Computed values

cubic Mg₂Sc₆C (space group #225) by hybrid DFT (HSE06) (remark: without LO-TO splitting) -> highest phonon wavenumber at q = 0 (without LO–TO splitting) 487 cm^-1